Calculated properties

formula	system	functional	remark	result
bulk Ge (Fd-3m) containing Sb_Ge defects at a site fraction of 1.56% (6.8×10²⁰ cm⁻³)	neutral dopants in a periodic supercell, undoped r2SCAN lattice parameters, without SOC, CBM taken at L	r2SCAN	the same calculation in HSE06 missed its lab check; the band edge that is followed isn't the host's outermost in this method	calculated electron-induced band gap change in the pristine host (jellium model, equal carrier density) -0.007 eV
1.0×10²¹ cm⁻³ B-doped SiC (polytype 4H, P63mc, Si-site dopant fraction 2.08%)	r2SCAN cell dimensions of the dopant-free crystal, periodic neutral dopants, h site 4-fold coordinated by C, local point group 3m, spin-orbit effects excluded	HSE06 on r²SCAN geometries	this method missed its lab check; another form is close in energy, and other methods may prefer it	calculated band-gap change ΔEg for jellium hole doping of the pure host to the same carrier concentration -0.030 eV; optical effective mass for the same hole doping modelled by a uniform neutralising background instead of dopants 0.986 mₑ; unscreened plasma frequency ħω_p (undoped host, same hole density, compensating jellium) 1.19 eV
1.0×10²¹ cm⁻³ B-doped SiC (polytype 4H, P63mc, C-site dopant fraction 2.08%)	periodically repeated neutral dopants, k site coordinated by 4 Si, r2SCAN lattice constants of the pristine host, site symmetry 3m, no SOC	r2SCAN	the same calculation in HSE06 missed its lab check; another form is close in energy, and other methods may prefer it	calculated band-gap change ΔEg for jellium hole doping of the pure host to the same carrier concentration 0.025 eV; optical effective mass for the same hole doping modelled by a uniform neutralising background instead of dopants 1.08 mₑ; unscreened plasma frequency ħω_p (undoped host, same hole density, compensating jellium) 1.13 eV
F-43m GaAs host with cadmium incorporated at 3.7% of the gallium lattice positions (8.1×10²⁰ cm⁻³)	periodic dopants in charge state q = 0, undoped lattice parameters from r2SCAN, w/o SOC	r2SCAN	the same calculation in HSE06 missed its lab check	calculated band-gap change ΔEg for jellium hole doping of the pure host to the same carrier concentration 0.007 eV; absorption-edge blueshift for the pristine host with as many holes and a uniform compensating background 0.477 eV; optical effective mass for the same hole doping modelled by a uniform neutralising background instead of dopants 0.415 mₑ; unscreened plasma frequency ħω_p (undoped host, same hole density, compensating jellium) 1.64 eV
SiGe (F-43m) with In on 6.25% of the Si sites (1.5×10²¹ cm⁻³)	ordered alloy, periodic array of neutral dopants, at the undoped r2SCAN lattice, no spin-orbit coupling	HSE06 on r²SCAN geometries	this method missed its lab check	calculated band-gap change ΔEg for jellium hole doping of the pure host to the same carrier concentration 0.002 eV; optical effective mass for the same hole doping modelled by a uniform neutralising background instead of dopants 0.348 mₑ; unscreened plasma frequency ħω_p (undoped host, same hole density, compensating jellium) 2.41 eV
P-4m2 phase of Si3Ge with bismuth substituted for 2.08% of its germanium atoms (2.5×10²⁰ dopants per cm³)	ordered alloy, periodic dopants in charge state q = 0, undoped lattice parameters from r2SCAN, w/o SOC	r2SCAN	the same calculation in HSE06 missed its lab check	calculated electron-induced band gap change in the pristine host (jellium model, equal carrier density) 0.000 eV
F-43m InAs host with selenium incorporated at 3.7% of the arsenic lattice positions (6.6×10²⁰ cm⁻³)	neutral dopants in a periodic supercell, lattice constants fixed at the undoped r2SCAN+rVV10 values, without SOC	HSE06 on r²SCAN geometries	this method missed its lab check	calculated electron-induced band gap change in the pristine host (jellium model, equal carrier density) -0.038 eV
2H-MoS2 (P63/mmc) with V on 12.5% of the Mo sites (2.3×10²¹ cm⁻³)	bulk layered crystal, periodic array of neutral dopants, at the undoped r2SCAN+rVV10 lattice, no spin-orbit coupling	r²SCAN on r²SCAN+rVV10 geometries	the same calculation in HSE06 missed its lab check	calculated band-gap change ΔEg for jellium hole doping of the pure host to the same carrier concentration 0.022 eV; optical effective mass for the same hole doping modelled by a uniform neutralising background instead of dopants 0.977 mₑ; unscreened plasma frequency ħω_p (undoped host, same hole density, compensating jellium) 1.80 eV
P6_3mc ZnO with a substitutional Al_Zn concentration of 5.9×10²⁰ cm⁻³ (1.39% of Zn sites)	periodic dopants in charge state q = 0, undoped lattice parameters from r2SCAN, w/o SOC	LAK on r²SCAN geometries	the same calculation in HSE06 missed its lab check	calculated electron-induced band gap change in the pristine host (jellium model, equal carrier density) -0.004 eV; absorption-edge upshift ΔE (undoped host + jellium, same electron concentration n) 0.920 eV; optical effective mass for the same electron doping modelled by a uniform neutralising background instead of dopants 0.398 mₑ; Drude plasma frequency of the pristine host with the same electron concentration and a uniform compensating background 1.43 eV
SnO2:F (P42/mnm, 1.04% of O sites, [F] = 5.7×10²⁰ cm⁻³)	periodic dopants in charge state q = 0, undoped lattice parameters from r2SCAN, w/o SOC	r2SCAN	the same calculation in HSE06 missed its lab check	calculated electron-induced band gap change in the pristine host (jellium model, equal carrier density) -0.003 eV; absorption-edge upshift ΔE (undoped host + jellium, same electron concentration n) 1.026 eV; optical effective mass for the same electron doping modelled by a uniform neutralising background instead of dopants 0.344 mₑ; Drude plasma frequency of the pristine host with the same electron concentration and a uniform compensating background 1.52 eV
F-43m SiGe host with phosphorus incorporated at 3.12% of the germanium lattice positions (7.3×10²⁰ cm⁻³)	ordered alloy, periodic dopants in charge state q = 0, undoped lattice parameters from r2SCAN, w/o SOC	LAK on r²SCAN geometries	the same calculation in HSE06 missed its lab check	calculated electron-induced band gap change in the pristine host (jellium model, equal carrier density) -0.003 eV; optical effective mass for the same electron doping modelled by a uniform neutralising background instead of dopants 0.376 mₑ; Drude plasma frequency of the pristine host with the same electron concentration and a uniform compensating background 1.64 eV
bulk Ge (Fd-3m) containing As_Ge defects at a site fraction of 0.781% (3.4×10²⁰ cm⁻³)	neutral dopants in a periodic supercell, undoped r2SCAN lattice parameters, without SOC, CBM taken at L	LAK on r²SCAN geometries	the same calculation in HSE06 missed its lab check	calculated electron-induced band gap change in the pristine host (jellium model, equal carrier density) -0.004 eV
F-43m SiGe host with boron incorporated at 0.926% of the silicon lattice positions (2.2×10²⁰ cm⁻³)	ordered alloy, periodic dopants in charge state q = 0, undoped lattice parameters from r2SCAN, w/o SOC	LAK on r²SCAN geometries	the same calculation in HSE06 missed its lab check	calculated band-gap change ΔEg for jellium hole doping of the pure host to the same carrier concentration 0.004 eV; optical effective mass for the same hole doping modelled by a uniform neutralising background instead of dopants 0.305 mₑ; unscreened plasma frequency ħω_p (undoped host, same hole density, compensating jellium) 0.991 eV
β-Ga2O3 (C2/m) with 4.17% Ge occupancy of the Ga sublattice (N_Ge = 1.6×10²¹ cm⁻³)	dopants: neutral and periodic, site neighbors: 4 O, lattice: undoped r2SCAN, site symmetry: m, SOC: off	r2SCAN	the same calculation in HSE06 missed its lab check; another form is close in energy, and other methods may prefer it	calculated electron-induced band gap change in the pristine host (jellium model, equal carrier density) -0.020 eV; absorption-edge upshift ΔE (undoped host + jellium, same electron concentration n) 1.356 eV; optical effective mass for the same electron doping modelled by a uniform neutralising background instead of dopants 0.483 mₑ; Drude plasma frequency of the pristine host with the same electron concentration and a uniform compensating background 2.13 eV
GaAs (F-43m) with 6.25% of the Ga atoms replaced by Cd (1.4×10²¹ cm⁻³)	periodic dopants in charge state q = 0, undoped lattice parameters from r2SCAN, w/o SOC	LAK on r²SCAN geometries	the same calculation in HSE06 missed its lab check	calculated band-gap change ΔEg for jellium hole doping of the pure host to the same carrier concentration 0.001 eV; absorption-edge blueshift for the pristine host with as many holes and a uniform compensating background 0.626 eV; optical effective mass for the same hole doping modelled by a uniform neutralising background instead of dopants 0.456 mₑ; unscreened plasma frequency ħω_p (undoped host, same hole density, compensating jellium) 2.04 eV
Zr-doped InGaZnO4 (R3m, 25% of Ga sites substituted, 3.1×10²¹ cm⁻³)	non-SOC calculation, crystal with distinct Ga and Zn layers, ordered array of charge-neutral dopants, undoped lattice constants from r2SCAN	LAK on r²SCAN geometries	the same calculation in HSE06 missed its lab check	calculated electron-induced band gap change in the pristine host (jellium model, equal carrier density) 0.034 eV; absorption-edge upshift ΔE (undoped host + jellium, same electron concentration n) 2.003 eV; optical effective mass for the same electron doping modelled by a uniform neutralising background instead of dopants 0.644 mₑ; Drude plasma frequency of the pristine host with the same electron concentration and a uniform compensating background 2.56 eV
SiGe (F-43m) with Sb on 0.926% of the Si sites (2.2×10²⁰ cm⁻³)	ordered alloy, periodic array of neutral dopants, at the undoped r2SCAN lattice, no spin-orbit coupling	r2SCAN	the same calculation in HSE06 missed its lab check	calculated electron-induced band gap change in the pristine host (jellium model, equal carrier density) -0.002 eV; optical effective mass for the same electron doping modelled by a uniform neutralising background instead of dopants 0.315 mₑ; Drude plasma frequency of the pristine host with the same electron concentration and a uniform compensating background 0.974 eV
Si (Fd-3m) with Al on 0.781% of the Si sites (3.9×10²⁰ cm⁻³)	periodic array of neutral dopants, at the undoped r2SCAN lattice, no spin-orbit coupling	r2SCAN	the same calculation in HSE06 missed its lab check	calculated band-gap change ΔEg for jellium hole doping of the pure host to the same carrier concentration 0.008 eV; optical effective mass for the same hole doping modelled by a uniform neutralising background instead of dopants 0.344 mₑ; unscreened plasma frequency ħω_p (undoped host, same hole density, compensating jellium) 1.25 eV
bulk Ge (Fd-3m) containing As_Ge defects at a site fraction of 1.56% (6.8×10²⁰ cm⁻³)	neutral dopants in a periodic supercell, undoped r2SCAN lattice parameters, without SOC, CBM taken at L	TASK on r²SCAN geometries	the same calculation in HSE06 missed its lab check; the band edge that is followed isn't the host's outermost in this method	calculated electron-induced band gap change in the pristine host (jellium model, equal carrier density) -0.012 eV
F-43m InAs host with beryllium incorporated at 3.12% of the indium lattice positions (5.6×10²⁰ cm⁻³)	neutral dopants in a periodic supercell, lattice constants fixed at the undoped r2SCAN+rVV10 values, without SOC	LAK on r²SCAN geometries	the same calculation in HSE06 missed its lab check	calculated band-gap change ΔEg for jellium hole doping of the pure host to the same carrier concentration 0.005 eV; absorption-edge blueshift for the pristine host with as many holes and a uniform compensating background 0.357 eV; optical effective mass for the same hole doping modelled by a uniform neutralising background instead of dopants 0.492 mₑ; unscreened plasma frequency ħω_p (undoped host, same hole density, compensating jellium) 1.25 eV
3C-SiC (F-43m) with Bi on 3.12% of the Si sites (1.5×10²¹ cm⁻³)	periodic array of neutral dopants, at the undoped r2SCAN lattice, no spin-orbit coupling	r2SCAN	the same calculation in HSE06 missed its lab check	calculated electron-induced band gap change in the pristine host (jellium model, equal carrier density) -0.013 eV; optical effective mass for the same electron doping modelled by a uniform neutralising background instead of dopants 0.371 mₑ; Drude plasma frequency of the pristine host with the same electron concentration and a uniform compensating background 2.37 eV
F-43m SiGe host with gallium incorporated at 3.7% of the germanium lattice positions (8.7×10²⁰ cm⁻³)	ordered alloy, periodic dopants in charge state q = 0, undoped lattice parameters from r2SCAN, w/o SOC	TASK on r²SCAN geometries	the same calculation in HSE06 missed its lab check	calculated band-gap change ΔEg for jellium hole doping of the pure host to the same carrier concentration 0.021 eV; optical effective mass for the same hole doping modelled by a uniform neutralising background instead of dopants 0.302 mₑ; unscreened plasma frequency ħω_p (undoped host, same hole density, compensating jellium) 1.99 eV
2H-MoS2 (space group P63/mmc) doped with 2.3×10²¹ cm⁻³ arsenic occupying 6.25% of the sulfur sites	layered bulk, neutral dopants in a periodic supercell, undoped r2SCAN+rVV10 lattice parameters, without SOC	r²SCAN on r²SCAN+rVV10 geometries	the same calculation in HSE06 missed its lab check	calculated band-gap change ΔEg for jellium hole doping of the pure host to the same carrier concentration 0.022 eV; optical effective mass for the same hole doping modelled by a uniform neutralising background instead of dopants 0.977 mₑ; unscreened plasma frequency ħω_p (undoped host, same hole density, compensating jellium) 1.80 eV
cubic SiC (3C, F-43m) with 3.7% of the silicon atoms replaced by bismuth (1.8×10²¹ cm⁻³)	periodic dopants in charge state q = 0, undoped lattice parameters from r2SCAN, w/o SOC	LAK on r²SCAN geometries	the same calculation in HSE06 missed its lab check	calculated electron-induced band gap change in the pristine host (jellium model, equal carrier density) -0.060 eV; optical effective mass for the same electron doping modelled by a uniform neutralising background instead of dopants 0.385 mₑ; Drude plasma frequency of the pristine host with the same electron concentration and a uniform compensating background 2.53 eV
InAs (F-43m) with Mg on 1.56% of the In sites (2.8×10²⁰ cm⁻³)	periodic array of neutral dopants, at the undoped r2SCAN+rVV10 lattice, no spin-orbit coupling	LAK on r²SCAN geometries	the same calculation in HSE06 missed its lab check	calculated band-gap change ΔEg for jellium hole doping of the pure host to the same carrier concentration 0.002 eV; absorption-edge blueshift for the pristine host with as many holes and a uniform compensating background 0.242 eV; optical effective mass for the same hole doping modelled by a uniform neutralising background instead of dopants 0.484 mₑ; unscreened plasma frequency ħω_p (undoped host, same hole density, compensating jellium) 0.890 eV
3C-SiC (F-43m) with Sb on 3.12% of the C sites (1.5×10²¹ cm⁻³)	periodic array of neutral dopants, at the undoped r2SCAN lattice, no spin-orbit coupling	HSE06 on r²SCAN geometries	this method missed its lab check	calculated electron-induced band gap change in the pristine host (jellium model, equal carrier density) -0.052 eV; optical effective mass for the same electron doping modelled by a uniform neutralising background instead of dopants 0.358 mₑ; Drude plasma frequency of the pristine host with the same electron concentration and a uniform compensating background 2.41 eV
F-43m InP host with tin incorporated at 1.56% of the indium lattice positions (3.1×10²⁰ cm⁻³)	neutral dopants in a periodic supercell, lattice constants fixed at the undoped r2SCAN+rVV10 values, without SOC	LAK on r²SCAN geometries	the same calculation in HSE06 missed its lab check	calculated electron-induced band gap change in the pristine host (jellium model, equal carrier density) -0.003 eV
GaN:S (P63mc, [S] = 1.2×10²¹ cm⁻³, 2.78% of N sites)	periodic dopants in charge state q = 0, undoped lattice parameters from r2SCAN, w/o SOC	TASK on r²SCAN geometries	the same calculation in HSE06 missed its lab check	calculated electron-induced band gap change in the pristine host (jellium model, equal carrier density) -0.045 eV; absorption-edge upshift ΔE (undoped host + jellium, same electron concentration n) 1.480 eV; optical effective mass for the same electron doping modelled by a uniform neutralising background instead of dopants 0.444 mₑ; Drude plasma frequency of the pristine host with the same electron concentration and a uniform compensating background 1.95 eV
F-43m GaAs host with sulfur incorporated at 3.7% of the arsenic lattice positions (8.1×10²⁰ cm⁻³)	periodic dopants in charge state q = 0, undoped lattice parameters from r2SCAN, w/o SOC	HSE06 on r²SCAN geometries	this method missed its lab check	calculated electron-induced band gap change in the pristine host (jellium model, equal carrier density) -0.040 eV
crystalline InGaZnO4 (R3m) containing 4.9×10²⁰ cm⁻³ of substitutional Hf on 4% of the Ga positions	non-SOC calculation, crystal with distinct Ga and Zn layers, ordered array of charge-neutral dopants, undoped lattice constants from r2SCAN	LAK on r²SCAN geometries	the same calculation in HSE06 missed its lab check	calculated electron-induced band gap change in the pristine host (jellium model, equal carrier density) 0.006 eV; absorption-edge upshift ΔE (undoped host + jellium, same electron concentration n) 0.773 eV; optical effective mass for the same electron doping modelled by a uniform neutralising background instead of dopants 0.359 mₑ; Drude plasma frequency of the pristine host with the same electron concentration and a uniform compensating background 1.37 eV
F-43m GaAs host with silicon incorporated at 1.56% of the arsenic lattice positions (3.4×10²⁰ cm⁻³)	periodic dopants in charge state q = 0, undoped lattice parameters from r2SCAN, w/o SOC	r2SCAN	the same calculation in HSE06 missed its lab check	calculated band-gap change ΔEg for jellium hole doping of the pure host to the same carrier concentration 0.003 eV; absorption-edge blueshift for the pristine host with as many holes and a uniform compensating background 0.287 eV; optical effective mass for the same hole doping modelled by a uniform neutralising background instead of dopants 0.397 mₑ; unscreened plasma frequency ħω_p (undoped host, same hole density, compensating jellium) 1.09 eV
1.3×10²¹ cm⁻³ As-doped SiC (polytype 4H, P63mc, C-site dopant fraction 2.78%)	r2SCAN cell dimensions of the dopant-free crystal, periodic neutral dopants, h site 4-fold coordinated by Si, local point group 3m, spin-orbit effects excluded	HSE06 on r²SCAN geometries	this method missed its lab check; another form is close in energy, and other methods may prefer it	calculated electron-induced band gap change in the pristine host (jellium model, equal carrier density) -0.046 eV; optical effective mass for the same electron doping modelled by a uniform neutralising background instead of dopants 0.427 mₑ; Drude plasma frequency of the pristine host with the same electron concentration and a uniform compensating background 2.08 eV